DFT results

Formula & System & Theory & Remark & Result \\
\hline
4H-SiC(000$\bar{1}$)/Sr interface & - & r²SCAN with HSE06 band edges & this method failed its lab check & electron barrier 2.84 eV; hole barrier 0.29 eV \\
NiAl(110) coating on Al$_{2}$O$_{3}$(100) (β-gallia type) & - & r²SCAN+rVV10 with HSE06 band edges & - & electron barrier 2.49 eV \\
Os(0001) coating on orthorhombic perovskite-structured LaScO$_{3}$(100) & - & r²SCAN+rVV10 with HSE06 band edges & - & electron barrier 2.84 eV \\
Si(111)/Mo$_{5}$Si$_{3}$ interface, with segregated Ir & - & r²SCAN with HSE06 band edges & this method failed its lab check & electron barrier 0.65 eV; hole barrier 0.47 eV \\
Al(001) contact on Si(001) with interfacial Si replaced by P & 1.69×10¹⁴ per cm² & r2SCAN & a lone dopant may differ; an idealized interface; this method failed its lab check & electron barrier 0.52 eV; hole barrier 0.26 eV \\
GaN(000$\bar{1}$)/Au$_{2}$Pb interface & - & r²SCAN with HSE06 band edges & this method failed its lab check & electron barrier 2.07 eV; hole barrier 1.08 eV \\
Si(100)/TiSi interface, with segregated Be & - & r²SCAN with HSE06 band edges & this method failed its lab check & electron barrier 0.52 eV; hole barrier 0.60 eV \\
Sc5Si3 on Si(111), with segregated P & - & r²SCAN with HSE06 band edges & this method failed its lab check & electron barrier 0.27 eV; hole barrier 0.85 eV \\
PtIn2 on GaN(000-1) & - & r²SCAN with HSE06 band edges & this method failed its lab check & electron barrier 1.74 eV; hole barrier 1.41 eV \\
interfacial In occupying the Si site in the C54-TiSi$_{2}$(311)/Si(111) contact & 1.3×10¹⁴ per cm² & r2SCAN & an idealized interface; this method failed its lab check & electron barrier 0.35 eV; hole barrier 0.43 eV \\
4H-SiC(000$\bar{1}$)/RhPb$_{2}$ interface & - & r²SCAN with HSE06 band edges & this method failed its lab check & electron barrier 1.56 eV; hole barrier 1.57 eV \\
BAs(001)/Sc$_{5}$Si$_{3}$ interface & - & r²SCAN with HSE06 band edges & this method failed its lab check & electron barrier 0.95 eV; hole barrier 0.81 eV \\
Fd-3m PrPt2(100) on R-3m KPrS2(10-14) & - & r²SCAN+rVV10 with HSE06 band edges & this method failed a lab check: a barrier's change between two metals on one substrate; 4f levels left out & electron barrier 0.61 eV; hole barrier 2.47 eV \\
Si(100)/Ti$_{2}$Ga$_{3}$ interface & - & r²SCAN with HSE06 band edges & this method failed its lab check & electron barrier 0.30 eV; hole barrier 0.81 eV \\
cubic PrH$_{2}$(111)/tetragonal MgF$_{2}$(110) & - & r²SCAN+rVV10 with HSE06 band edges & this method failed a lab check: a barrier's change between two metals on one substrate; 4f levels left out & electron barrier 1.93 eV; hole barrier 7.70 eV \\
BAs(001)/VPd$_{3}$ interface & - & r²SCAN with HSE06 band edges & this method failed its lab check & electron barrier 1.43 eV; hole barrier 0.33 eV \\
amorphous Si$_{0.5}$Sm$_{0.5}$O$_{1.27}$N$_{0.32}$ gate dielectric on Si$_{3}$Ge & - & r²SCAN with hybrid band edges & a learned potential made the glass; this method failed its lab check; 4f levels left out & electron barrier 2.366 eV; hole barrier 2.153 eV \\
Bi(0001) coating on zircon-structured YVO$_{4}$(110) & - & r²SCAN+rVV10 with HSE06 band edges & - & electron barrier 0.39 eV \\
SiGe(110)/Pt$_{2}$Si interface & - & r²SCAN with HSE06 band edges & - & electron barrier 0.89 eV; hole barrier 0.14 eV \\
Mg on ZnO(10-10) & - & r²SCAN with HSE06 band edges & this method failed its lab check & electron barrier 0.11 eV; hole barrier 2.39 eV \\
Ta5B6 on Si(111) & - & r²SCAN with HSE06 band edges & this method failed its lab check & electron barrier 0.57 eV; hole barrier 0.55 eV \\
N-terminated diamond(110)/PtSb interface & - & r²SCAN with HSE06 band edges & this method failed its lab check & electron barrier 1.80 eV; hole barrier 3.50 eV \\
cubic LaNi$_{2}$(100)/tetragonal ZnP$_{2}$(001) & - & r²SCAN+rVV10 with HSE06 band edges & this method failed a lab check: a barrier's change between two metals on one substrate & electron barrier 0.74 eV; hole barrier 1.39 eV \\
ML SnS on an In(101) electrode & - & r²SCAN+rVV10 with HSE06 band edges & this method failed a lab check: a barrier's change between two contacts, against spectra & electron barrier 0.725 eV; hole barrier 1.413 eV \\